Simulation summary

BaPdS2O [Cmcm]
functional: PBEsol
formation enthalpy: -1.13 eV/atom

Mn2MoS2Se4 [P3m1]
functional: HSE06
remark: doubtful: it includes the strain energy of another functional's geometry
formation enthalpy: -0.51 eV/atom

SnPtS4 [P-3m1]
functional: rev-vdW-DF2
volume per atom: 20.5 Å³/atom

Mg3CuTi4N8 [P1]
functional: PBEsol
remark: doubtful: it relaxed to a cell whose proportions differ from the given one's by over 8%
density of states within about 0.4 eV of the Fermi energy: 0.097 states/eV per atom

PtMn [P4/mmm], +2.25% uniaxial strain along [100]
functional: HISS
remark: doubtful: the run may have ended in a false, metastable or unconverged electronic or spin state
density of states within about 0.4 eV of the Fermi energy: 0.207 states/eV per atom
largest single-site spin moment (m_max): 4.513 Bohr magnetons
experiment: unstrained PtMn (P4/mmm): ordered moment 4.3 μB (for Mn, neutron diffraction)

FeCoPt [P63/mmc]
functional: PBEsol
lowest ω_opt(Γ) (< 0 if imaginary): 96.38 1/cm

BiScCl6 [R-3]
functional: r2SCAN
incompressibility: 24 GPa

Ta3Nb4 [R3m]
functional: PBEsol
formation enthalpy: 0.00 eV/atom